First-principles data

Within DFT-PBE, Rb$_{4}$Br$_{3}$F [Pm$\bar{3}$m, #221] is found to have a m$_{e}$* of 0.42 mₑ.